## ordered Al0.25In0.25Ga0.5Sb (P-42m, tetragonal)
LDA results
remark: doubtful: it includes the strain energy of another functional's geometry
ΔH<sub>mix</sub> relative to Al<sub>3</sub>InSb<sub>4</sub> (P-43m) and InGa<sub>3</sub>Sb<sub>4</sub> (P-43m): 3.107 meV/atom